formula & case & theory & remark & result \\
\hline
gas-phase reaction Zr(CH3O)(MeCp)2(CH3) → Zr(cyclo[C(CH2)CHCHCHCH])(MeCp)(CH3) + CH3OH & - & transition-state theory on PBE0-D3(BJ) with Lindemann falloff & the same calculation in ωB97M-V missed its lab check on main-group rates; the saddle lies below the separated products & log10(k$_{uni}$/s⁻¹) at 300 °C, 100 Pa N$_{2}$ buffer gas -4.2 \\
hydrogenated amorphous SiCN with 21 atomic percent hydrogen (simulated as Si$_{46}$N$_{32}$C$_{26}$H$_{28}$) & reaction Si-H + H2O → Si-OH + H2 of one molecule with one Si-H bond, at one 1.49 Å bond picked as typical, with the attacked Si bonded to 1 H, 1 N and 2 C, and the leaving H to 1 Si & transition-state theory on r2SCAN+rVV10 & not checked against measurements; the glass is a bond-switching model; other bonds change too; this glass's gap and easiest reactions may be those of defects; may be several orders of magnitude too high; no tunnelling or back reaction & lg k at 25 °C (rate constant k in s⁻¹, reactant molecule already beside the bond) -14.3; common logarithm of the rate per bond in s⁻¹ at sorption equilibrium with 1 bar of gas at 25 °C -17.1 \\
hydrogenated amorphous SiCN with 39 atomic percent hydrogen (simulated as Si$_{36}$N$_{22}$C$_{28}$H$_{54}$) & reaction Si-N + HCl → Si-Cl + H-N of one molecule with one Si-N bond, at one 1.79 Å bond picked for a low product and as typical, with the attacked Si bonded to 4 N, and the leaving N to 3 Si at angles of 112° and 127° to the bond & transition-state theory on r2SCAN+rVV10 & not checked against measurements; the glass is a bond-switching model; may be several orders of magnitude too high; the highest of 3 saddles; a higher saddle may lie on the way; no tunnelling or back reaction & lg k at 25 °C (rate constant k in s⁻¹, reactant molecule already beside the bond) -1.7; common logarithm of the rate per bond in s⁻¹ at sorption equilibrium with 1 bar of gas at 25 °C -2.1 \\
C diffusing outward at the Nb(110) surface & 1.6 C atoms/nm², from its most stable site up to 2.15 Å deep to that on the surface & RPBE + harmonic transition-state theory on rescaled rev-vdW-DF2 geometries and vibrations & - & decimal logarithm of the rate constant k in reciprocal seconds at 200 °C 1.4; decimal logarithm of the rate constant k in reciprocal seconds at 300 °C 3.4; decimal logarithm of the rate constant k in reciprocal seconds at 400 °C 4.9 \\
the gas-phase reaction AlH(CH3)F → Al(CH3) + HF & - & transition-state theory on PBE0-D3(BJ) with Lindemann falloff & the same calculation in ωB97M-V missed its lab check on main-group rates & log10(k$_{uni}$/s⁻¹) at 300 °C, 100 Pa N$_{2}$ buffer gas -15.4 \\
near-surface diffusion of N deeper into Ni/Si-terminated NiSi(111) & axes b < a < c, the most weakly bound atom of an adsorbed layer of 5.2 N atoms/nm² (4 per cell), with the others left on the surface, from its most stable site up to 2.15 Å deep to that 2.15 to 4.3 Å deep & rev-vdW-DF2 + harmonic transition-state theory & not checked against measurements; the layer reconstructs the surface, and other reconstructions may be lower & decimal logarithm of the rate constant k in reciprocal seconds at 200 °C -1.3; decimal logarithm of the rate constant k in reciprocal seconds at 300 °C 1.2; decimal logarithm of the rate constant k in reciprocal seconds at 400 °C 3.0 \\
gas-phase reaction Al(CH3CH(CH2)CH3)2F → AlH(CH3CH(CH2)CH3)F + CH3C(CH2)CH3 & - & transition-state theory on ωB97M-V//PBE0-D3(BJ) with Lindemann falloff & this method missed its lab check on main-group rates & log10(k$_{uni}$/s⁻¹) at 300 °C, 100 Pa N$_{2}$ buffer gas 1.8 \\
inward diffusion of N at the ferromagnetic Co(0001) surface & 2.1 N atoms/nm², from its most stable site on the surface to that up to 2.15 Å deep & BEEF-vdW + harmonic transition-state theory on rescaled rev-vdW-DF2 geometries and vibrations & - & decimal logarithm of the rate constant k in reciprocal seconds at 200 °C -3.5; decimal logarithm of the rate constant k in reciprocal seconds at 300 °C -0.7; decimal logarithm of the rate constant k in reciprocal seconds at 400 °C 1.3 \\
gas-phase reaction CH3N(CH3)CH2CH2NCH2 → HN(CH3)2 + CH2CHNCH2 & - & transition-state theory on ωB97M-V//PBE0-D3(BJ) with Lindemann falloff & this method missed its lab check on main-group rates & log10(k$_{uni}$/s⁻¹) at 300 °C, 100 Pa N$_{2}$ buffer gas -7.8 \\
hydrogenated amorphous SiC with 42 atomic percent hydrogen (simulated as Si$_{40}$C$_{44}$H$_{60}$) & reaction Si-H + HCl → Si-Cl + H2 of one molecule with one Si-H bond, at one 1.49 Å bond picked for a low transition state and for a low product, with the attacked Si bonded to 1 H and 3 C, and the leaving H to 1 Si & transition-state theory on r2SCAN+rVV10 & not checked against measurements; the glass is a bond-switching model; may be several orders of magnitude too high; no tunnelling or back reaction & lg k at 25 °C (rate constant k in s⁻¹, reactant molecule already beside the bond) 2.8; common logarithm of the rate per bond in s⁻¹ at sorption equilibrium with 1 bar of gas at 25 °C -6.0 \\
H diffusing outward at the Pt(111) surface & the most weakly bound atom of an adsorbed layer of 14.8 H atoms/nm² (7 per cell), with the others left on the surface, from its most stable site up to 2.15 Å deep to that on the surface, no tunneling & BEEF-vdW + harmonic transition-state theory on rescaled rev-vdW-DF2 geometries and vibrations & not checked against measurements & decimal logarithm of the rate constant k in reciprocal seconds at 200 °C 10.3; decimal logarithm of the rate constant k in reciprocal seconds at 300 °C 10.8; decimal logarithm of the rate constant k in reciprocal seconds at 400 °C 11.1 \\
outward diffusion of F at the Si-terminated tetragonal MoSi2(112) surface & 1.2 F atoms/nm², from its most stable site up to 2.15 Å deep to that on the surface & r2SCAN+rVV10 + harmonic transition-state theory on rescaled rev-vdW-DF2 geometries and vibrations & not checked against measurements; a host atom moved far off its site; the saddle leads to a state with a displaced host atom & decimal logarithm of the rate constant k in reciprocal seconds at 200 °C 1.8; decimal logarithm of the rate constant k in reciprocal seconds at 300 °C 3.8; decimal logarithm of the rate constant k in reciprocal seconds at 400 °C 5.1 \\